Calculated properties

HSE06+D3 gives krypton (space group P6$_3$/mmc) (pressure: 2 GPa) (remark: without LO-TO splitting) a maximum zone-center phonon frequency (no LO-TO splitting) of 84 cm-1.
MACE-MPA-0 (machine-learned potential) gives Rh$_2$Pt (space group Immm) (remark: without LO-TO splitting) a maximum zone-center phonon frequency (no LO-TO splitting) of 174 cm-1.
r2SCAN meta-GGA predicts that BaPtSi3 (space group I4mm) (remark: without LO-TO splitting) has a maximum zone-center phonon frequency (no LO-TO splitting) of 335 cm-1.
PET-OMAD-S (machine-learned potential) gives RuPt (space group P4/mmm) (under +4.5% shear between [100] and [001]) (remark: without LO-TO splitting) a maximum zone-center phonon frequency (no LO-TO splitting) of 220 cm-1.
HSE06 hybrid DFT gives KBiHf$_2$O$_6$ (space group P4mm) (remark: without LO-TO splitting) a maximum zone-center phonon frequency (no LO-TO splitting) of 794 cm-1.
DFT (PBEsol) gives Mg$_2$Cd$_4$S$_3$Se$_3$ (space group Cm) (same cell size and shape as Mg$_2$Pb$_4$S$_3$Se$_3$) (remark: without LO-TO splitting) a maximum zone-center phonon frequency (no LO-TO splitting) of 306 cm-1.
r2SCAN meta-GGA gives Pt2Mo-type MoNi$_2$ ((001) in-plane biaxial strain of -3%) (remark: without LO-TO splitting) a maximum zone-center phonon frequency (no LO-TO splitting) of 285 cm-1.
MACE-MPA-0 (machine-learned potential) gives NiAs-type NbS (space group P63/mmc) (+2% uniaxial strain along [1-100]) (remark: without LO-TO splitting) a maximum zone-center phonon frequency (no LO-TO splitting) of 379 cm-1.